We ran PET-OMAD-S (machine-learned potential) on orthorhombic Al4Ag5 (space group Immm, No. 71) and found that its VRH shear modulus G is 27.68 GPa, its Young's modulus E in the Hill approximation is 76.28 GPa, its Hill-averaged Poisson ratio is 0.378, its polycrystalline P-wave velocity is 4.362 km/s, its isotropic aggregate VS is 1.933 km/s and its Debye temperature from elastic constants is 257.1 K.

When tetragonal IrFe3 (space group P4/mmm, No. 123) is calculated with PET-OMat-S (machine-learned potential), the VRH shear modulus G is 85.92 GPa, the Young's modulus E in the Hill approximation is 222.5 GPa, the elastic stiffness c11 is 316.6 GPa, the elastic stiffness c12 is 76.60 GPa, the elastic stiffness c13 is 144.7 GPa and the elastic stiffness c33 is 261.1 GPa.

When orthorhombic Ni7Co2Mn3 (space group Pmmm, No. 47) is calculated with PET-OMat-S (machine-learned potential), the VRH shear modulus G is 85.83 GPa, the Young's modulus E in the Hill approximation is 219.6 GPa, the Hill-averaged Poisson ratio is 0.279, the polycrystalline P-wave velocity is 5.724 km/s, the isotropic aggregate VS is 3.169 km/s and the Debye temperature from elastic constants is 469.4 K.

When Sc4CGa2 (space group I4/mmm) (on the lattice of Y4CGa2) is calculated with r2SCAN meta-GGA, the VRH shear modulus G is 18.12 GPa, the Young's modulus E in the Hill approximation is 36.59 GPa, the elastic stiffness c11 is 75.36 GPa, the elastic stiffness c12 is -16.24 GPa, the elastic stiffness c13 is 2.07 GPa and the elastic stiffness c33 is 12.17 GPa.

When tetragonal HgZn2CdS4 (space group I-4, No. 82) is calculated with Stillinger-Weber (force field), the VRH shear modulus G is 28.39 GPa, the Young's modulus E in the Hill approximation is 75.47 GPa, the elastic stiffness c11 is 106.0 GPa, the elastic stiffness c12 is 59.27 GPa, the elastic stiffness c13 is 57.48 GPa and the elastic stiffness c33 is 101.9 GPa.

We ran SevenNet-0 (machine-learned potential) on BaSb3 (space group P21/c) and found that its VRH shear modulus G is 5.72 GPa, its Young's modulus E in the Hill approximation is 15.91 GPa, its Hill-averaged Poisson ratio is 0.390, its polycrystalline P-wave velocity is 2.320 km/s, its isotropic aggregate VS is 0.985 km/s and its Debye temperature from elastic constants is 101.0 K.

When hexagonal LuF3 (space group P63/m, No. 176) is calculated with r2SCAN meta-GGA, the VRH shear modulus G is 43.54 GPa, the Young's modulus E in the Hill approximation is 111.7 GPa, the elastic stiffness c11 is 115.9 GPa, the elastic stiffness c12 is 59.12 GPa and the elastic stiffness c13 is 60.77 GPa.

We ran PET-OMat-S (machine-learned potential) on tetragonal RhIrFe4Si2 (space group P-4m2, No. 115) and found that its VRH shear modulus G is 72.58 GPa, its Young's modulus E in the Hill approximation is 195.0 GPa, its elastic stiffness c11 is 317.1 GPa, its elastic stiffness c12 is 132.7 GPa, its elastic stiffness c13 is 173.2 GPa and its elastic stiffness c33 is 276.5 GPa.

When orthorhombic ordered TiBr2.5Cl0.5 (space group Amm2, No. 38) is calculated with rVV10, the VRH shear modulus G is 10.34 GPa, the Young's modulus E in the Hill approximation is 25.95 GPa, the Hill-averaged Poisson ratio is 0.254 and the average DOS within approximately ±0.2 eV of the Fermi level is 0.799 states/eV per atom.

We ran SevenNet-l3i5 (machine-learned potential) on tetragonal MgLaCa (space group I4mm, No. 107) and found that its VRH shear modulus G is 10.11 GPa, its Young's modulus E in the Hill approximation is 26.93 GPa, its elastic stiffness c11 is 33.67 GPa, its elastic stiffness c12 is 20.24 GPa, its elastic stiffness c13 is 23.94 GPa and its elastic stiffness c33 is 40.18 GPa.

When tetragonal NiAu6V (space group P4/mmm, No. 123) is calculated with MACE-MPA-0 (machine-learned potential), the VRH shear modulus G is 31.19 GPa, the Young's modulus E in the Hill approximation is 86.63 GPa, the maximum phonon frequency at Γ (simulation cell) is 156.1 cm⁻¹, the Hill-averaged Poisson ratio is 0.389, the polycrystalline P-wave velocity is 3.284 km/s and the isotropic aggregate VS is 1.401 km/s.

When tetragonal Al2Pt4MnCr (space group P4/mmm, No. 123) is calculated with SevenNet-l3i5 (machine-learned potential) (remark: not the ground state), the VRH shear modulus G is 44.20 GPa, the Young's modulus E in the Hill approximation is 122.9 GPa, the elastic stiffness c11 is 218.1 GPa, the elastic stiffness c12 is 154.9 GPa, the elastic stiffness c13 is 172.1 GPa and the elastic stiffness c33 is 278.2 GPa.

When tetragonal Pt4Ni3Fe (space group I4/mmm, No. 139) is calculated with SevenNet-l3i5 (machine-learned potential), the VRH shear modulus G is 86.36 GPa, the Young's modulus E in the Hill approximation is 232.2 GPa, the elastic stiffness c11 is 380.0 GPa, the elastic stiffness c12 is 165.7 GPa, the elastic stiffness c13 is 209.9 GPa and the elastic stiffness c33 is 306.5 GPa.

When cubic Li7Co (space group Fm-3m, No. 225) is calculated with HSE12 (remark: not the ground state; doubtful), the VRH shear modulus G is 9.64 GPa, the Young's modulus E in the Hill approximation is 24.51 GPa, the elastic stiffness c11 is 24.34 GPa, the elastic stiffness c12 is 14.60 GPa, the elastic stiffness c44 is 15.19 GPa and the Hill-averaged Poisson ratio is 0.271.

When tetragonal CdK2H4 (space group I4/mmm, No. 139) (at the lattice parameters of K2MgH4) is calculated with SevenNet-0 (machine-learned potential), the VRH shear modulus G is 16.04 GPa, the Young's modulus E in the Hill approximation is 40.65 GPa, the elastic stiffness c11 is 47.50 GPa, the elastic stiffness c12 is 15.48 GPa, the elastic stiffness c13 is 23.66 GPa and the elastic stiffness c33 is 41.06 GPa.

We ran PET-OMAD-S (machine-learned potential) on tetragonal CuRu2Ti3 (space group I4/mmm, No. 139) (I4/mmm configuration, 67% heteroatomic pairs) and found that its VRH shear modulus G is 58.55 GPa, its Young's modulus E in the Hill approximation is 158.3 GPa, its maximum phonon frequency at Γ (simulation cell) is 303.6 cm⁻¹, its E − E(P4/mmm ordering) is 15.92 meV/atom, its Hill-averaged Poisson ratio is 0.351 and its polycrystalline P-wave velocity is 5.644 km/s.